Computed values

Crystal, Symmetry, System, Method, Remark, Result
InGaZnO4 quenched into the amorphous state at 3 K ps⁻¹, -, "Ga atom (bonded to 4 O; 3.61 Å from the defect) at an O vacancy holding two H (charge 0; as two H on metals; the missing O was bonded to 1 In, 1 Ga and 1 Zn; nearest metals Zn at 2.1 Å, In at 2.1 Å, Zn at 2.7 Å, Ga at 3.0 Å and Ga at 3.1 Å)", r2SCAN, such values missed their lab check; a learned potential made the glass, ⁷¹Ga C_Q 23.4 MHz; quadrupole asymmetry parameter η 0.51
clean MgO(100) slab, -, "C atom (bonded to 2 F, and to O and Mg of the surface) of intact adsorbed CF2, coverage 0.71 per nm²", HSE06 ΔSCF on r2SCAN+rVV10 geometries, "not checked against measurements; at best metastable, as a reacted form is lower", C 1s binding energy shift relative to C bonded to 2 F in gas-phase CF2 -5.32 eV
amorphous HfO2 with 6.7 OH per nm², -, "reaction O-H* + SiMe2(nBu)(NMe2) → O-SiMe2(nBu)* + HNMe2 (SiMe2(nBu)(NMe2) = butyl(dimethylamino)dimethylsilane), 1.19 nm² cell", r2SCAN+rVV10, one patch of a glass that a learned potential made, d(Si–O) of the new bond in the product 1.67 Å
Si, -, "(O_{i} + N_{i}) complex, charge +1, Cs symmetry, local vibrational mode: the 4th highest of 6", r2SCAN, -, ν_harm(¹⁸O) − ν_harm(¹⁶O) for isotopic substitution of the defect O -3.2 1/cm; ²⁸Si→³⁰Si isotope shift of the harmonic frequency for one Si atom 1.74 Å from the defect's N -10.3 1/cm
reaction Al(N(CH3)2)2* + TiCpCl3* → Al(N(CH3)2)2Cl* + TiCpCl2* on Al-terminated Al3Ti(110), -, -, harmonic transition-state theory on RPBE//rev-vdW-DF2, -, "200 °C forward rate constant per site at unit coverages, log10(k/s⁻¹) 3.4; 300 °C forward rate constant per site at unit coverages, log10(k/s⁻¹) 4.8; 400 °C forward rate constant per site at unit coverages, log10(k/s⁻¹) 5.8; log10(k_rev/s⁻¹) at 300 °C, per site at unit coverages 1.6"
clean TiN(100) slab, -, "surface Ti atom (bonded to 5 N, and to C of the adsorbate; level with the adsorbate-free surface's top heavy atom) beside intact adsorbed hexafluoroacetylacetone (enol), coverage 0.86 per nm²", r2SCAN+rVV10, "at best metastable, as a reacted form is lower", shortest Ti-N bond distance 2.12 Å; longest Ti-N bond distance 2.13 Å; Ti–C bond length to the adsorbate 2.33 Å
elementary step O2* → 2O* on Rh(111) with a Cl precoverage of 4.0 × 10¹⁴ atoms/cm², -, 1.01 nm² cell, r2SCAN+rVV10//rev-vdW-DF2, the same calculation in rev-vdW-DF2 missed its lab check on clean surfaces' barriers; the slab's lower magnetic state isn't used, "E_a from the adsorbed reactant 0.25 eV; reverse activation energy relative to the separately adsorbed products 2.61 eV; ΔΔE_TS (covered − clean, each vs. gas phase) 0.32 eV"
Ru(0001) with 4.0 F/nm² on the terrace, -, "etch step *RuO3 + *F → RuO3F(g) (the Ru is an adatom, and takes F from the terrace), 1.01 nm² cell", rev-vdW-DF2//r2SCAN+rVV10, not checked against measurements; other bonds change too; the open-shell product is less sure, net reaction energy after product desorption 5.36 eV; negative of the adsorption energy of the gaseous product in its most stable adsorbed form found 4.92 eV
Mo, Im-3m, Fe_{Mo}, r2SCAN, not checked against measurements, E_sol(Fe) vs. bulk Fe 0.61 eV
Si0.5Ge0.5(100)-2×1 capped with one H per dimer atom, -, "etch step (*Ge)GeF3 + HF(g) + H2O(g) → *GeH + GeF4(g) + H2O(g) (HF breaking the last Ge-Ge back bond, with H2O as the proton's relay; once the site has reacted with 2 HF), 1.22 nm² cell", r2SCAN+rVV10, one random arrangement of the alloy, lower bound on the imaginary frequency of the transition state 1032 1/cm
amorphous Si3N4 surface with 4.3 NH2 nm⁻² and 4.3 NH nm⁻², -, "reaction N-H* + CoCp2 → N-Co(C5H5)* + CpH (CoCp2 = bis(cyclopentadienyl)cobalt), 1.16 nm² cell, gas at 10 Pa", transition-state theory on r2SCAN+rVV10, not checked against measurements; its edge-sharing tetrahedra may be unusually reactive; its electronic state is in doubt; one patch of a glass that a learned potential made; the slab has a lower form, "E_a,des of the gaseous product at 250 °C (Arrhenius) 1.34 eV; log10 of the pre-exponential of the product desorption step in s⁻¹ at 250 °C 19.3; log10 of the desorption rate constant of the gaseous product in s⁻¹ at 250 °C 6.4"
adsorbate-free cubic-phase TaN(100) with structural distortion, -, "surface Ta atom (bonded to 5 N, and to O and C of the adsorbate; 0.6 Å below the adsorbate-free surface's top heavy atom; one of 2 alike) beside intact adsorbed Mo(CO)6, coverage 0.65 per nm²", PBEsol ΔSCF on r2SCAN+rVV10 geometries, "its lab check passed, but had no case like this; the thin slab distorts; the surface is metastable, as it has a lower form; the slab is probably too thin, so it may be 0.4 eV off; its calibration, in a metal, may not carry over", "E_B(Ta 4f7/2) (E_F = 0, calibrated to one experimental line) 23.94 eV"
cyclo-C(CCH)CCHCHCH adsorbed on Ir(211), -, -, rev-vdW-DF2, -, net atoms-in-molecules (AIM) charge of the adsorbate -0.69 e; adsorption-induced work function change at a coverage of one adsorbate per 1.09 nm² -0.76 eV; maximum harmonic vibrational wavenumber of the adsorbate 3101 1/cm
"1T-SnS2 monolayer, free-standing, with one top-side S point vacancy and one Ir atom", -, -, HSE06+rVV10 on r2SCAN+rVV10 geometries, "not checked against measurements; from below, a trap on the path costs more to leave", "top-to-bottom penetration barrier (E_b) from the as-landed adsorbed state 1.75 eV; energy barrier for penetration through the sheet from below, measured from the landing site 1.98 eV"
non-crystalline In–Ga–Zn oxide with [In]:[Ga]:[Zn] = 2:1:3, -, "In atom (bonded to 5 O; to 6 O without the defect; 2.45 Å from the defect) at an O vacancy (charge 0; the missing O was bonded to 2 In, 1 Ga and 1 Zn; nearest metals Ga at 1.7 Å, In at 2.1 Å, In at 2.4 Å, Zn at 2.7 Å and Zn at 2.9 Å)", r2SCAN, "such values missed their lab check, which had only other elements; a learned potential made the glass; it may ionize in a larger cell", C_Q (e²qQ/h) of ¹¹⁵In -253 MHz; quadrupole asymmetry parameter η 0.78
a-HfO2/a-Al2O3 stack, -, Hf atom (bonded to 6 O at 2.04 to 2.24 Å; 2.3 Å from the defect's centre; 3.7 Å into the amorphous HfO2 from the interface) at an O vacancy (charge +1; spin moment 1 μB; 4.1 Å into the amorphous HfO2 from the interface) in a stack, r2SCAN ΔSCF on HSE06 geometries, "atoms' shifts narrowly missed their lab check; one small model of the interface; the mean of any spin-split line; includes a wider rearrangement of the stack; includes a move of the unpaired electrons, which photoemission may not show; the frozen core made Hf's shifts 21% too large in test molecules", Hf 4f chemical shift from the average binding energy in the bulk-like region of the amorphous HfO2 in the absence of the defect -0.60 eV
low quartz (SiO2), -, "(N_{O} + B_{Si}) complex, charge +1, spin 1/2, about C1 symmetry, nucleus: Si with 3 O at 1.59 to 1.60 Å and 1 N at 1.89 Å, 1.89 Å from the atom with the most spin", r2SCAN on HSE06 geometries, -, N↑ − N↓ in the atom's Voronoi cell -0.001 electrons
wurtzite AlN:Y with 8.33% cation substitution and Y columns running along the c axis, -, "stress-free, Al44Y4N48 cell, lowest unconstrained path found for polarization reversal in 48 formula units", r2SCAN+rVV10, not checked against measurements, energy barrier for polarization reversal 82.9 meV per formula unit
gas-phase electron-impact dissociative ionization e + Al(NCO)3 → Al(NCO)2⁺ + NCO + 2e, -, -, B2GP-PLYP-D3(BJ)//ωB97X-D3(BJ), not checked against measurements, reaction threshold energy from thermochemistry at 0 K 12.99 eV
atomic Al adsorbed on Al/Sc-terminated Al3Sc(111), -, -, optB88-vdW//rev-vdW-DF2, the same calculation in rev-vdW-DF2 missed its lab check, E_f vs. bulk Al -0.02 eV
Si2H6* + Cl* -> SiH3SiH2* + HCl* step on the Si-terminated NbSi2(10-12) slab, -, -, harmonic transition-state theory on rev-vdW-DF2, this method missed its lab check on barriers, "200 °C forward rate constant per site at unit coverages, log10(k/s⁻¹) 0.4; 300 °C forward rate constant per site at unit coverages, log10(k/s⁻¹) 2.7; 400 °C forward rate constant per site at unit coverages, log10(k/s⁻¹) 4.3; log10(k_rev/s⁻¹) at 300 °C, per site at unit coverages 7.5"
"the aqueous conversion of [Hf(O2)(OH)4(H2O)]²⁻ (distorted pentagonal bipyramidal, singlet, ligand bound by 2 O) to [Hf(HO2)(OH)5]²⁻ (octahedral, singlet, ligand bound by 1 O, protonated at O)", -, "balanced by liquid water; ligand, in any protonation state: peroxide", ωB97M-V/SMD//B3LYP-D4 with no outer waters, not checked against measurements, standard Gibbs energy difference (products − reactants) at 25 °C 1.1 kJ mol⁻¹
GaN, -, "Ga_{N}, net spin 1 μB at charge -1 and 0 μB at charge -2", DD-r2SCAN, such values missed their lab check, vertical electron photoionization energy of the defect in charge state -2 0.81 eV; classical (Franck-Condon) emission energy for radiative hole capture at charge -2 2.88 eV
the aqueous cleavage of the Si-N bond of Si(OSi(OH)3)(OH)2-NHSiH3 (a cluster model of nitride with silica on it) by water (helped by H3PO4), -, "3 further explicit waters, etchant at 1 mol/L, associative path", LC-ωPBE-D3(BJ)/SMD//B3LYP-D4, this method missed its lab check; ωB97M-V's Si-N barriers are far below those from measured etch rates, activation free energy at 25 °C (largest rise from the reactants or any earlier minimum) 40.2 kJ mol⁻¹; base-10 logarithm of the per-bond Eyring rate in s⁻¹ at 25 °C and an etchant concentration of 1 mol L⁻¹ 5.8